| Crystal | Symmetry | Case | Theory | Remark | Result |
|---|---|---|---|---|---|
| Zr₂TiN₂ | C2/m, #12 | (100) surface, 9.2-Å-thick slab | optB88-vdW | - | density of states within about 0.2 eV of the Fermi level 0.851 states/eV per atom |
| Y3Rh2In | P4/mmm | (110) surface, 9.5 Å film | DFT-LDA | doubtful | density of states within about 0.2 eV of the Fermi level 0.779 states/eV per atom |
| Zr₃CoNi₂Al₃ | P6̄2m, #189 | (101̄0) surface, 11.7-Å-thick slab | HSE12 | - | density of states within about 0.2 eV of the Fermi level 0.459 states/eV per atom |
| Ta3MoN4 | P2/m | (110) surface, 5.0 Å film | HSE06 hybrid DFT | - | density of states within about 0.2 eV of the Fermi level 0.314 states/eV per atom |
| RhNi₂Te₆ | P3̄1m, #162 | - | GGA-PBEsol | - | density of states within about 0.2 eV of the Fermi level 0.425 states/eV per atom; shear modulus (Hill average) 28.81 GPa; Young's modulus (Hill average) 75.08 GPa; elastic constant C11 131.1 GPa; elastic constant C12 56.44 GPa; elastic constant C13 39.30 GPa |
| Hf4MoPd | P4/mmm | (101) surface, 9.4 Å film | rMS-RPBEl | - | density of states within about 0.2 eV of the Fermi level 1.250 states/eV per atom |
| W3B | Cmcm | (010) surface, 9.2 Å film | GGA-PBEsol | - | density of states within about 0.2 eV of the Fermi level 0.613 states/eV per atom |
| Sr2Ni4GeSi | P-3m1 | (10-10) surface, 7.0 Å film | WC | - | density of states within about 0.2 eV of the Fermi level 0.680 states/eV per atom |
| CoPdNi₄ | P3m1, #156 | - | GGA-PBEsol | - | density of states within about 0.2 eV of the Fermi level 1.395 states/eV per atom; spin polarisation near the Fermi level -74.46 %; shear modulus (Hill average) 101.1 GPa; Young's modulus (Hill average) 263.5 GPa; elastic constant C11 391.6 GPa; elastic constant C12 155.6 GPa |
| ZrIr2 | I41/amd | (001) surface, 6.2 Å film | HSE06 hybrid DFT | - | density of states within about 0.2 eV of the Fermi level 0.768 states/eV per atom |
| In₄SbTe₃ | I4/mmm, #139 | (100) surface, 15.3-Å-thick slab | DFT-LDA | doubtful | density of states within about 0.2 eV of the Fermi level 0.416 states/eV per atom |
| TiIn | Pmma, #51 | (001) surface, 10.2-Å-thick slab | r²SCAN+SOC | - | density of states within about 0.2 eV of the Fermi level 1.388 states/eV per atom |
| NiAs-type cobalt monosulfide | P6₃/mmc, #194 | (101̄0) surface, 14.3-Å-thick slab | DFT-LDA | - | density of states within about 0.2 eV of the Fermi level 0.896 states/eV per atom |
| MgHf₅Ir₆ | Immm, #71 | (001) surface, 19.6-Å-thick slab | GGA-PBEsol | - | density of states within about 0.2 eV of the Fermi level 0.618 states/eV per atom |
| ordered LaP₀.₂As₀.₈ | Immm, #71 | - | rev-vdW-DF2 | - | density of states within about 0.2 eV of the Fermi level 0.088 states/eV per atom |
| TiV2Cr | P4/mmm | - | DFT-LDA | - | density of states within about 0.2 eV of the Fermi level 1.592 states/eV per atom; mean Fermi velocity 2.820 10⁵ m/s |